When an As$_{Ge}$ center in La$_{2}$GeI$_{2}$ in R$\bar{3}$m (1 out of 7) is calculated with HSE06+D3(BJ) (remark: doubtful), the total magnetic moment per cell is 1 μB. We ran HSE06 on a V$_{Te}^{0}$ center in La$_{5}$Si$_{2}$Te in Fmmm (calculated in a cell of 32 atoms) and found that its density of states within about 0.4 eV of the Fermi energy is 0.870 states/eV per atom. When a 2D sheet of ordered ScOCl$_{0.5}$Br$_{0.5}$ in Pmm2 (1 monolayer) is calculated with HISS (remark: doubtful), the electron affinity is 3.1 eV. We ran HSE06 on an O$_{i}^{0}$ center in Sr$_{2}$GdRuO$_{6}$ in P2$_{1}$/c (40-site supercell, all Δμ = 0 relative to the elemental phases) (remark: not the ground state; doubtful: it includes the strain energy of another functional's geometry) and found that its formation energy E$_{f}$ is 1.4 eV. We ran HSE06 on the (100) surface of ScFe4As2 in P42/mnm (3.5 Å film) (remark: doubtful) and found that its work function Φ is 4.3 eV. We ran r2SCAN on the (001) surface of NdSF in P4/nmm (20.4 Å film) and found that its maximum spin magnetic moment on a single atom is 2.991 μB. We ran PBEsol+DMFT on Ni$_{6}$Ga$_{2}$N in Fm$\bar{3}$m and found that its max. long-lived d moment (PM state) is 0.076 μB, its largest equal-time local magnetic moment of any d shell is 1.039 μB and its m*/m$_{band}$ is 1.406. We ran r2SCAN on a Ta$_{Ti}^{0}$ center in TiTaSi in P31m (27-site supercell, all Δμ = 0 relative to the elemental phases) and found that its formation energy E$_{f}$ is 0.8 eV. We ran r2SCAN on O substituting for P (site 4 of 5) in Ga5AlP5As in P1 (1 in 10) and found that its theoretical widest gap in the density of states around E$_{F}$ is 0.280 eV and its theoretical HOMO-LUMO energy gap ΔE$_{HL}$ is 0.000 eV. When a Ge$_{Bi}$ center in In$_{3}$Bi$_{3}$Se$_{8}$ in R$\bar{3}$m (1 out of 6) is calculated with r2SCAN, the lattice parameter along the a axis is 8.437 Å, the c-axis lattice parameter is 20.32 Å, the mean dopant-site bond length (CN = 6) is 2.843 Å and the change in average atomic volume is -2.484 %. We ran PBEsol on Sr$_{2}$AgAl in P2$_{1}$/m and found that its heat of formation is -0.2 eV per atom. We ran r²SCAN+rVV10 on a Ga$_{Si}$ center in BaCo$_{2}$Si$_{2}$ in I4/mmm (1 out of 10) and found that its energy of substitution is 0.7 eV.